Computed values

Cr4ZrMg5O15 (Pmm2)
functional: r²SCAN
magnetization M: 0.00 μ_B/atom